Calculated properties

Q: What does r2SCAN+rVV10 give for a 6-atom Bi cluster on bare MgO(100) (unreacted with the surface) (remark: this method missed its lab check; the flat form isn't level)?
A: The energy change on going from the flat-lying to the heaped or upright form is -1.56 eV.

Q: What does r2SCAN+rVV10 give for tantalum cluster (n = 5) on a bare RuAl(110) substrate (adsorption only, no surface reaction) (remark: this method missed its lab check; the slab's magnetism may be an artefact)?
A: The energy change on going from the flat-lying to the heaped or upright form is 0.78 eV.

Task: estimate the DFT-PBEsol result for platinum cluster (n = 4) on a bare RuO$_2$(110) substrate (adsorption only, no surface reaction) (remark: the same calculation in r2SCAN+rVV10 missed its lab check; the slab's magnetism may be an artefact).
Answer: energy change on going from the flat-lying to the heaped or upright form 0.21 eV

Task: estimate the HSE06+D3(BJ)//r2SCAN+rVV10 result for a 6-atom Fe cluster on bare GaAs(110) (unreacted with the surface) (remark: the same calculation in r2SCAN+rVV10 missed its lab check; a larger cell may hold a lower, longer shape; rests on an intact structure that is metastable against reacting with the surface; the program warned about an electronic state; the flat form may be barely stable, or a saddle; its magnetic state differs between methods; the flat form isn't level).
Answer: energy change on going from the flat-lying to the heaped or upright form -0.24 eV

Task: estimate the rev-vdW-DF2 result for Ni_3/SiO$_2$(101) (α-cristobalite, 2.4 OSiMe3 nm⁻², 2.4 OH nm⁻²) (adsorption only, no surface reaction) (remark: the same calculation in r2SCAN+rVV10 missed its lab check; an atom lies within the surface; may include a change of the surface itself; rests on an intact structure that is metastable against reacting with the surface).
Answer: energy change on going from the flat-lying to the heaped or upright form 0.13 eV

Task: estimate the rev-vdW-DF2 result for a cluster of 3 Mn atoms on adsorbate-free Si(100) in the p(2×2) buckled-dimer reconstruction (adsorption only, no surface reaction) (remark: the same calculation in r2SCAN+rVV10 missed its lab check; an atom lies within the surface; may include a change of the surface itself; the heaped form may be barely stable, or a saddle; the flat form isn't level).
Answer: energy change on going from the flat-lying to the heaped or upright form 0.50 eV

Task: estimate the rev-vdW-DF2 result for a 2-atom Re cluster on bare GaN(10-10) (unreacted with the surface) (remark: the same calculation in r2SCAN+rVV10 missed its lab check; rests on an intact structure that is metastable against reacting with the surface).
Answer: energy change on going from the flat-lying to the heaped or upright form 1.35 eV

Task: estimate the r2SCAN+rVV10 result for Sb_6 on clean β-Si$_3$N$_4$(0001) (adsorption only, no surface reaction) (remark: this method missed its lab check; a larger cell may hold a lower, longer shape; the surface is metastable, as it has a lower form; the flat form isn't level).
Answer: energy change on going from the flat-lying to the heaped or upright form 0.21 eV

Q: What does r2SCAN+rVV10 give for a supported Mn_3 cluster on a single layer of MoTe$_2$ (adsorption only, no surface reaction) (remark: this method missed its lab check; an atom lies within the surface; rests on an intact structure that is metastable against reacting with the surface; its magnetic state differs between methods)?
A: The energy change on going from the flat-lying to the heaped or upright form is 0.61 eV.